Computed values

Calculations on the point defect Cu_Al in AlPt3 in No. 140 (site fraction 1/8) with OFR2 (remark: doubtful: it includes the strain energy of another functional's geometry) yield an energy of substitution of 2.73 eV.

Calculations on C substituting for N in BaCo2N2 in I4/mcm (1 in 12) with r²SCAN yield an energy of substitution of 1.10 eV.

Calculations on the point defect Ca_Mg in magnesium hexafluorotitanate in No. 225 (site fraction 1/8) with GGA-PBEsol yield an energy of substitution of -0.98 eV.

With r²SCAN, we obtain for Pb substituting for In (site 1 of 2) in InAlP2 in Aem2 (1 in 8) an energy of substitution of 1.70 eV.

Calculations on Ni substituting for Fe in FeB in Cmcm (1 in 12) with DFT-LDA (remark: doubtful: it includes the strain energy of another functional's geometry) yield an energy of substitution of 0.42 eV.

Calculations on the point defect Na_Zr in baddeleyite (zirconia) (site fraction 1/8) with r²SCAN yield an energy of substitution of 12.13 eV.

With r²SCAN+rVV10, we obtain for the point defect Mn_Ge (site 1 of 2) in Pd2Ge in No. 157 (site fraction 1/9) an energy of substitution of 1.23 eV.

With GGA-PBEsol, we obtain for the point defect Sb_Si in SnGe3Si2N8 in No. 166 (site fraction 1/4) an energy of substitution of 4.37 eV.

Calculations on the point defect Pb_Mg (13-fold site) in GaMg2 in No. 189 (site fraction 1/18) with r²SCAN yield an energy of substitution of 0.67 eV.

Calculations on the point defect B_Ga (site 2 of 2) in hexagonal gallium(III) sulfide in No. 169 (site fraction 1/12) with HSE yield an energy of substitution of 1.36 eV.

Calculations on the point defect Ta_Hf in Pt3Hf2Mg2 in No. 166 (site fraction 1/8) with PET-OMat-S (machine-learned potential) yield an energy of substitution of 1.46 eV.

Calculations on the point defect Ni_Au in AuMg3 in No. 157 (site fraction 1/18) with PET-OMat-S (machine-learned potential) yield an energy of substitution of 1.25 eV.

Calculations on the point defect Pt_Ni in Ni4W in No. 12 (site fraction 1/24) with optB86b-vdW (remark: doubtful: it includes the strain energy of another functional's geometry) yield an energy of substitution of -0.21 eV.

Calculations on the point defect Hg_In in InV4C2Sb in No. 187 (site fraction 1/4) with GGA-PBEsol yield an energy of substitution of 0.15 eV.

With r²SCAN, we obtain for the point defect Nb_Ta in Fe9Ta2Sc in No. 12 (site fraction 1/6) (remark: doubtful: it includes the strain energy of another functional's geometry) an energy of substitution of 0.21 eV.

Calculations on the point defect Zn_Mg (next to 3 Se and 1 Te) in Cd4Mg2Se3Te3 in No. 8 (site fraction 1/6) with r²SCAN+D3(BJ) (remark: doubtful: it includes the strain energy of another functional's geometry) yield an energy of substitution of 1.46 eV.